{"compound": "La3Ga3Ge(010) slab", "space_group": "No. 44", "system": "11.1-Å-thick slab", "method": "SevenNet-0 (machine-learned potential)", "surface energy [J/m2]": 0.8}
{"compound": "Y2SnC", "space_group": "R-3m", "system": "(11-20) surface, 7.2 Å film", "method": "HSE06 hybrid DFT", "remark": "doubtful: it includes the strain energy of another functional's geometry", "surface energy [J/m2]": 1.2}
{"compound": "MgWRh2(110) slab", "space_group": "No. 123", "system": "6.1-Å-thick slab", "method": "PET-OMat-S (machine-learned potential)", "surface energy [J/m2]": 2.1}
{"compound": "Hf3RhPd2Al3(10-10) slab", "space_group": "No. 189", "system": "12.4-Å-thick slab", "method": "PET-OMAD-S (machine-learned potential)", "surface energy [J/m2]": 2.0}
{"compound": "Sc3Pt3CuGe2(10-10) slab", "space_group": "No. 189", "system": "17.0-Å-thick slab", "method": "HSE06 hybrid DFT", "remark": "doubtful: it includes the strain energy of another functional's geometry", "surface energy [J/m2]": 1.9}
{"compound": "orthorhombic CaNbO3(100) slab", "system": "5.6-Å-thick slab", "method": "HSE06 hybrid DFT", "remark": "doubtful: it includes the strain energy of another functional's geometry", "surface energy [J/m2]": 1.2}
{"compound": "Sc2SbS(11-20) slab", "space_group": "No. 160", "system": "5.6-Å-thick slab", "method": "HSEsol", "remark": "doubtful: it includes the strain energy of another functional's geometry", "surface energy [J/m2]": 1.1}
{"compound": "EuCl2", "space_group": "Pnma", "system": "(010) surface, 6.6 Å film", "method": "r2SCAN meta-GGA", "surface energy [J/m2]": 0.3}
{"compound": "Au6CuAl2(010) slab", "space_group": "No. 69", "system": "11.2-Å-thick slab", "method": "HSE06 hybrid DFT", "remark": "doubtful: it includes the strain energy of another functional's geometry", "surface energy [J/m2]": 0.7}
{"compound": "Hf2VC3(110) slab", "space_group": "No. 139", "system": "6.7-Å-thick slab", "method": "DFT (PBEsol)", "surface energy [J/m2]": 1.5}
{"compound": "BaPdSn(001) slab", "space_group": "No. 198", "system": "10.6-Å-thick slab", "method": "AM05", "remark": "doubtful: it includes the strain energy of another functional's geometry", "surface energy [J/m2]": 0.8}
{"compound": "Ta6WC7(100) slab", "space_group": "No. 12", "system": "9.8-Å-thick slab", "method": "DFT (PBEsol)", "surface energy [J/m2]": 2.4}
{"compound": "Ba2MgBi2(110) slab", "space_group": "No. 36", "system": "4.8-Å-thick slab", "method": "DFT (PBEsol)", "surface energy [J/m2]": 0.5}
{"compound": "GaAl4N5", "space_group": "I4/m", "system": "(110) surface, 4.6 Å film", "method": "HSE06 hybrid DFT", "surface energy [J/m2]": 2.7}
{"compound": "Heusler HfPd2Sn(110) slab", "system": "11.5-Å-thick slab", "method": "DFT (PBEsol)", "surface energy [J/m2]": 1.5}
{"compound": "Ta5Mo4Ni(110) slab", "space_group": "No. 123", "system": "4.5-Å-thick slab", "method": "SevenNet-0 (machine-learned potential)", "surface energy [J/m2]": 2.2}
{"compound": "TaNb2VN4", "space_group": "P3m1", "system": "(11-20) surface, 4.3 Å film", "method": "MACE-MPA-0 (machine-learned potential)", "surface energy [J/m2]": 2.3}
{"compound": "L12 AuCu3(311) slab", "space_group": "No. 221", "system": "6.7-Å-thick slab", "method": "DFT-LDA", "surface energy [J/m2]": 2.3}
{"compound": "Ag3Te(100) slab", "space_group": "No. 139", "system": "10.7-Å-thick slab", "method": "PET-OMAD-S (machine-learned potential)", "surface energy [J/m2]": 0.7}
{"compound": "La3Pt2In3(10-10) slab", "space_group": "No. 189", "system": "20.2-Å-thick slab", "method": "optPBE-vdW", "remark": "doubtful: it includes the strain energy of another functional's geometry", "surface energy [J/m2]": 1.1}
{"compound": "Rh8Pt(110) slab", "space_group": "No. 139", "system": "11.4-Å-thick slab", "method": "r2SCAN+SOC", "remark": "doubtful: it includes the strain energy of another functional's geometry", "surface energy [J/m2]": 2.7}
{"compound": "RbMgRhCl6(11-20) slab", "space_group": "No. 149", "system": "9.4-Å-thick slab", "method": "HSE06 hybrid DFT", "surface energy [J/m2]": 0.3}
{"compound": "PtAg(0001) slab", "space_group": "No. 166", "system": "9.4-Å-thick slab", "method": "TM", "remark": "doubtful: it includes the strain energy of another functional's geometry", "surface energy [J/m2]": 1.4}
{"compound": "Ti5O2(001) slab", "space_group": "No. 15", "system": "13.4-Å-thick slab", "method": "SOGGA", "remark": "doubtful: it includes the strain energy of another functional's geometry", "surface energy [J/m2]": 2.3}